Q: What does r2SCAN with the gap of HSE06, with independent particles give for BiTa3O9 (P21/m)?
A: The maximum principal index of refraction at λ = 450 nm is 2.44.